Computed values

Compound, Space group, Functional, Remark, Compression modulus [GPa]
Au6AgPd, Cmmm, PET-MAD-S 1.6 (machine-learned potential), -, 120
HfMoSi2C4, P3m1, SevenNet-l3i5 (machine-learned potential), doubtful: the cell is unstable against strain in DFT, 183
RbAgAu2Se2, C2/m, PET-OMat-S (machine-learned potential), -, 9
La2RuPd, P4/mmm, PET-OMat-S (machine-learned potential), -, 78
Rb2CuAgZn2Se4, C2/m, HISS, -, 20
CaSc3N, Pm-3m, DFT-PBEsol, -, 74
ScZrBi, P4/nmm, MACE-MPA-0 (machine-learned potential), -, 71
Cs2K2ZnBiP, R3m, DFT-PBEsol, -, 12
Co2Ga3, P-3m1, HISS, -, 173
Mg2LaTaO6, R-3, SevenNet-l3i5+D3(BJ) (machine-learned potential), -, 146
Ga2Al3P3Sb2, R3m, SevenNet-l3i5 (machine-learned potential), -, 63
CdZn4Se4Te, Imm2, Stillinger-Weber (force field), -, 65
CoPt5Cu6, P-62m, DFT-r2SCAN, doubtful, 206
CaLu2SbN, P4/mmm, PET-MAD-S 1.6 (machine-learned potential), -, 80
TaNbW2BC, P1, DFT-PBEsol, -, 273
Mg2In, I4/mmm, PET-MAD-S 1.6 (machine-learned potential), -, 43
Cd2HgSTe2, I-4m2, Stillinger-Weber (force field), -, 47
Ge3Si2C, P3m1, GFN1-xTB (tight binding), -, 86
Sr2CN2F2, P-3m1, HISS, -, 68
Al6N5As, P31m, SevenNet-0+D3(BJ) (machine-learned potential), -, 168
BaCuPF, P4/nmm, DFT-PBEsol, -, 70
TiPd6In, P4/mmm, DFT-PBEsol, -, 187
CsMg2Cd2As3, P4mm, DFT-PBEsol, -, 30
TiNbMn2, P4/mmm, PET-OMat-S (machine-learned potential), -, 183